{"compound": "SrTi4O8", "space_group": "No. 166", "system": "point defect Y_Sr, 1 in 4", "method": "PBEsol+DMFT", "maximum PM-phase persistent d-shell moment [μB]": 0.760, "largest instantaneous d-shell magnetic moment [μB]": 1.410}
{"compound": "Ti3Rh6FeCo2", "space_group": "No. 12", "method": "PBEsol+DMFT", "remark": "not the ground state", "maximum PM-phase persistent d-shell moment [μB]": 2.095, "largest instantaneous d-shell magnetic moment [μB]": 2.498}
{"compound": "Co5PtAl6", "space_group": "No. 65", "method": "PBEsol+DMFT", "maximum PM-phase persistent d-shell moment [μB]": 0.312, "largest instantaneous d-shell magnetic moment [μB]": 1.348}
{"compound": "NiWO4", "space_group": "P2/c", "system": "Ga substituting for W, 1 in 4", "method": "PBEsol+DMFT", "remark": "not the ground state", "maximum PM-phase persistent d-shell moment [μB]": 1.786, "largest instantaneous d-shell magnetic moment [μB]": 1.853}
{"compound": "Na2MnTiS4", "space_group": "No. 10", "system": "point defect Ag_Mn, 1 in 4", "method": "PBEsol+DMFT", "maximum PM-phase persistent d-shell moment [μB]": 4.401, "largest instantaneous d-shell magnetic moment [μB]": 4.455}
{"compound": "Fe3Ni8", "space_group": "No. 12", "method": "PBEsol+DMFT", "maximum PM-phase persistent d-shell moment [μB]": 2.466, "largest instantaneous d-shell magnetic moment [μB]": 2.709}
{"compound": "NbVAl2", "space_group": "No. 123", "system": "point defect Cr_V, 25% Cr", "method": "PBEsol+DMFT", "maximum PM-phase persistent d-shell moment [μB]": 2.799, "largest instantaneous d-shell magnetic moment [μB]": 3.262}
{"compound": "Zr2CrZn", "space_group": "No. 123", "method": "PBEsol+DMFT", "maximum PM-phase persistent d-shell moment [μB]": 0.809, "largest instantaneous d-shell magnetic moment [μB]": 2.119, "quasiparticle mass renormalisation": 1.419}
{"compound": "FeCo3B4", "space_group": "Pm", "system": "Ga substituting for Co (site 1 of 3), 1 in 12", "method": "PBEsol+DMFT", "maximum PM-phase persistent d-shell moment [μB]": 0.508, "largest instantaneous d-shell magnetic moment [μB]": 1.774}
{"compound": "TiVRuSn(1 1 0) surface", "space_group": "No. 216", "system": "4.4 Å film", "method": "PBEsol+DMFT", "maximum PM-phase persistent d-shell moment [μB]": 2.726, "largest instantaneous d-shell magnetic moment [μB]": 3.069}
{"compound": "Zn3V2O8", "space_group": "Cmce", "system": "Te substituting for Zn (site 1 of 2), 1 in 6", "method": "PBEsol+DMFT", "maximum PM-phase persistent d-shell moment [μB]": 0.951, "largest instantaneous d-shell magnetic moment [μB]": 1.594}
{"compound": "CaCuO2", "space_group": "No. 123", "method": "PBEsol+DMFT", "maximum PM-phase persistent d-shell moment [μB]": 0.217, "largest instantaneous d-shell magnetic moment [μB]": 0.788}
{"compound": "Ba3SrCu2O6", "space_group": "C2", "method": "PBEsol+DMFT", "maximum PM-phase persistent d-shell moment [μB]": 0.014, "largest instantaneous d-shell magnetic moment [μB]": 0.866}
{"compound": "Ba3NbTi2O9", "space_group": "P-3m1", "system": "neutral O vacancy (next to 1 Nb and 1 Ti), 30-atom cell", "method": "PBEsol+DMFT", "maximum PM-phase persistent d-shell moment [μB]": 0.384, "largest instantaneous d-shell magnetic moment [μB]": 1.517}
{"compound": "TaMoS4", "space_group": "No. 1", "system": "neutral point defect V_S (site 4 of 4), 36-atom cell", "method": "PBEsol+DMFT", "maximum PM-phase persistent d-shell moment [μB]": 0.153, "largest instantaneous d-shell magnetic moment [μB]": 1.763}
{"compound": "Ti2NiZn5(1 0 0) surface", "space_group": "No. 139", "system": "5.7 Å film", "method": "PBEsol+DMFT", "maximum PM-phase persistent d-shell moment [μB]": 0.639, "largest instantaneous d-shell magnetic moment [μB]": 1.865, "quasiparticle mass renormalisation": 1.421}
{"compound": "chalcopyrite zinc tin phosphide", "space_group": "No. 122", "system": "point defect Co_Zn, 25% Co", "method": "PBEsol+DMFT", "maximum PM-phase persistent d-shell moment [μB]": 2.585, "largest instantaneous d-shell magnetic moment [μB]": 2.697}
{"compound": "Fe3GaSi2", "space_group": "No. 191", "system": "point defect Co_Fe, 5.56% Co", "method": "PBEsol+DMFT", "maximum PM-phase persistent d-shell moment [μB]": 1.015, "largest instantaneous d-shell magnetic moment [μB]": 1.892}
{"compound": "Cs2MoCl4Br2", "space_group": "I4/mmm", "system": "Rb substituting for Cs, 1 in 8", "method": "PBEsol+DMFT", "maximum PM-phase persistent d-shell moment [μB]": 1.877, "largest instantaneous d-shell magnetic moment [μB]": 2.284}
{"compound": "Cr5Al(1 0 1) surface", "space_group": "No. 123", "system": "5.5 Å film", "method": "PBEsol+DMFT", "maximum PM-phase persistent d-shell moment [μB]": 4.505, "largest instantaneous d-shell magnetic moment [μB]": 4.569}
{"compound": "CuAu-I-type MnPd", "system": "point defect Mg_Mn, 1 in 16", "method": "PBEsol+DMFT", "maximum PM-phase persistent d-shell moment [μB]": 3.987, "largest instantaneous d-shell magnetic moment [μB]": 4.067}
{"compound": "BaYMn4P4", "space_group": "No. 123", "method": "PBEsol+DMFT", "maximum PM-phase persistent d-shell moment [μB]": 1.931, "largest instantaneous d-shell magnetic moment [μB]": 2.596}
{"compound": "TiZrCN", "space_group": "No. 160", "system": "point defect Se_N, 1 in 7", "method": "PBEsol+DMFT", "maximum PM-phase persistent d-shell moment [μB]": 0.071, "largest instantaneous d-shell magnetic moment [μB]": 1.502}
{"compound": "ScMn2Al5", "space_group": "No. 139", "method": "PBEsol+DMFT", "maximum PM-phase persistent d-shell moment [μB]": 2.613, "largest instantaneous d-shell magnetic moment [μB]": 3.009}